Simulation summary

r2SCAN gives tetragonal CaAl12 [I4/mmm, #139] a volume of 18 A^3/atom.

r2SCAN+rVV10 predicts that orthorhombic RbKAg2 [Cmcm, #63] has an elongation of the crystal's equilibrium form of 1.01, a Wulff shape flatness of 2.87, an area fraction of the dominant facet family in the Wulff shape of 54 %, an average surface energy of the equilibrium crystal shape of 0.20 J/m^2, an energy of formation of a 5 nm nanocrystal of 0.188 eV atom⁻¹ and a Wadell sphericity of the Wulff polyhedron of 0.77.

HSE06 predicts that K2Sb4S7 [C2/c] has a calculated E_g^dir of 2.47 eV and a calculated band gap with SOC of 2.25 eV.

HSE06 predicts that MgHg4Te5 [I-4m2] has a calculated E_g^dir of 0.44 eV and a calculated band gap with SOC of 0.15 eV.

PBEsol predicts that NiAs-type TiSb (11-23) [P6_3/mmc, #194] has a surface formation energy of 1.3 J/m^2.

a fit to the RPA's screening (on r2SCAN's bands) predicts that CuZn2InSe4 [I-42m] has an inverse screening length μ of 1.22 Å⁻¹.

r2SCAN gives orthorhombic ScMnGe [Pnma, #62] a volumetric mass density of 5.48 g/cm³, a signed distance to the hull of all other phases (positive above) of -53 meV per atom, an atomization energy per atom of 4.40 eV atom⁻¹ and a DOS at E_F of 0.64 per eV per atom.

HSE06 predicts that orthorhombic Ti7Sn3O20 [Cmmm, #65] has a calculated E_g^dir of 3.30 eV and a calculated band gap with SOC of 3.30 eV.

r2SCAN+rVV10 gives orthorhombic HgCdAsBr [Pmma, #51] an E_f of -0.4 eV atom⁻¹.

r2SCAN+rVV10 predicts that LiSn3Te4 [Cmmm] has a net magnetic moment μ of 0.0 μB per atom.

r2SCAN gives tetragonal ZnGa2SnN4 [I-42m, #121] a net magnetic moment μ of 0.0 μB per atom.

the RPA on formation and cohesion (on r2SCAN's orbitals) predicts that monoclinic Sc3AsTe2 [C2/m, #12] (remark: from grey As) has a RPA formation energy of -1.37 eV atom⁻¹.